| formula | system | method | remark | (+2/+1) charge transition level above the VBM of amorphous ZrO2 [eV] |
|---|---|---|---|---|
| interstitial O near the interface of amorphous ZrO2 on amorphous Al2O3 | 3.2 Å into the amorphous ZrO2 from interface 2, bonded to 2 O at charge +2, bonded to 3 Zr at charge -2 | DFT-r2SCAN | one site in one model; the glass itself may hold the carrier; its depth differs with its charge; the same calculation in HSE06 missed its lab check | 0.30 |